When RuKO₃ [P2₁/c] is calculated with PBEsol (remark: doubtful: the cell isn't fully relaxed), the cell volume per atom is 19.6 A^3/atom. We ran LDA on neutral V_Cu in Al₄Cu₂Ag [R3̄m] (periodic cell with 28 atoms) and found that its mean density of states in a window of roughly ±0.4 eV centred on E_F is 0.304 states/eV per atom. When the (001) face of WLa₂N₄ [Fddd] (9.8 Å slab) is calculated with r2SCAN, the E_vac − E_VBM is 5.06 eV. When PdAsS [P213] is calculated with LDA (remark: doubtful: it includes the strain energy of another functional's geometry), the E_form is -0.47 eV atom⁻¹. We ran r2SCAN+rVV10 on neutral V_Hf in TaHf₂Mg₃N₆ [C2/m] (periodic cell with 36 atoms) and found that its mean density of states in a window of roughly ±0.4 eV centred on E_F is 0.269 states/eV per atom. We ran r2SCAN on Fe_Cu (next to 10 Cu and 2 In) in InCu₇ [Fm3̄m] (1/28 substitution) and found that its energy of substitution is 0.63 eV. When the (001) face of Ni₇PdFe₄ [P1̄] (12.3 Å slab) is calculated with r2SCAN, the work function Φ is 5.00 eV. We ran PBEsol on the (110) face of RhTi₂S₄ [C2/m] (9.7 Å slab) and found that its mean density of states in a window of roughly ±0.2 eV centred on E_F is 0.464 states/eV per atom. We ran SevenNet-l3i5 (machine-learned potential) on La_Ca in PdCaBa₃ [R3̄m] (1/7 substitution) and found that its energy of substitution is 0.59 eV. We ran HSE06 on the (100) face of HgS [Pmn2₁] (3.8 Å slab) and found that its E_vac − E_VBM is 5.80 eV. As measured, HgS (phase not stated) has an ionisation energy of 5.9 eV (photoelectric threshold). When Y6ZnSe5 [C2/m] is calculated with r2SCAN, the lattice constant a is 7.104 Å, the cell length b is 12.28 Å and the cell length c is 7.089 Å. When the (100) face of Ni₅Pt₄ [I4/mmm] (15.6 Å slab) is calculated with r2SCAN, the surface energy γ is 2.23 J m-2. When a 2D sheet of TaSeTe [P3m1] (4L) is calculated with r2SCAN+D3(BJ), the theoretical bandgap is 0.00 eV. When P substituting for O in Ru4Cu3O12 [Im-3] (1 in 24) is calculated with HSE06, the mean density of states in a window of roughly ±0.4 eV centred on E_F is 0.260 states/eV per atom. We ran HSE06 on Mg₄N₂HF [Imma] and found that its cell volume per atom is 11.0 A^3/atom. We ran rev-vdW-DF2 on the (100) face of AgRhMg₆ [I4/mmm] (6.8 Å slab) (remark: doubtful) and found that its mean density of states in a window of roughly ±0.2 eV centred on E_F is 0.310 states/eV per atom. When the (010) surface of Sc7Rh2Se2 [Imm2] (14.0 Å film) is calculated with r2SCAN, the mean density of states in a window of roughly ±0.2 eV centred on E_F is 0.870 states/eV per atom. When neutral V_Te (site 1 of 3) in Ta₂PdTe₆ [C2/m] (periodic cell with 27 atoms) is calculated with HSE06, the mean density of states in a window of roughly ±0.4 eV centred on E_F is 0.312 states/eV per atom. We ran r2SCAN+rVV10 on the (001) face of Ni₆Ir₂Mn [P1̄] (10.8 Å slab) (remark: not the ground state; doubtful: it includes the strain energy of another functional's geometry) and found that its surface energy γ is 2.83 J m-2. When the (100) face of MnCaOS [Cmc2₁] (7.5 Å slab) is calculated with HISS (remark: not the ground state; doubtful: the cells may differ in a second way, such as a distortion that only some of them made, so their differences needn't come from the stated change), the E_vac − E_VBM is 5.18 eV. We ran r2SCAN on GaPd₂Mg [Fm3̄m] and found that its mean density of states in a window of roughly ±0.4 eV centred on E_F is 0.379 states/eV per atom. When the (001) face of CoZrGe [P4/nmm] (6.4 Å slab) is calculated with PBEsol, the theoretical bandgap is 0.00 eV. We ran r2SCAN+SOC on the (010) face of AgPtY [Cmcm] (19.0 Å slab) and found that its work function Φ is 2.58 eV. We ran LDA on the (101̄0) face of Ti₂Ge [P6̄2m] (6.0 Å slab) and found that its mean density of states in a window of roughly ±0.2 eV centred on E_F is 1.770 states/eV per atom.